First-principles data

monoclinic Tl$_{3}$YbSe$_{3}$ (P2$_{1}$/m) was studied in r²SCAN+rVV10, where its total magnetic moment per atom equals 0.0 μB/atom. orthorhombic RuCuP (Pmn2$_{1}$) was studied in r²SCAN, where its V$_{zz}$(Ru) equals -3.33 ×10²¹ V/m², its η of the EFG at Ru equals 0.18, its size of the Ru NMR quadrupolar coupling C$_{Q}$ equals 37.1 MHz, its maximum ruthenium nuclear quadrupole resonance (NQR) frequency equals 11.0 MHz, its V$_{zz}$(Cu) equals -3.57 ×10²¹ V/m² and its η of the EFG at Cu equals 0.13.